DFT-PBE gives TiMoN2 (P-3m1) a V/N of 9.9 Å^3/atom.
r2SCAN+rVV10 predicts that Co4HfZrSi4(010) surface (C2/m) (d_slab = 5.5 Å) has a density of states within about 0.2 eV of the Fermi energy of 0.929 states/eV per atom.